Simulation summary

We ran LDA on r2SCAN+rVV10 geometries on a free-standing (111) film of 5 cation layers cut from monoclinic (P21/c) Hf0.5Zr0.5O2 (Hf and Zr in alternate planes, with 3 HCl taken up on each face per 49 Å² cell) (remark: not checked against measurements; sensitive to the arrangement of H) and found that its magnitude of the difference between its faces' vacuum levels is 0.01 eV.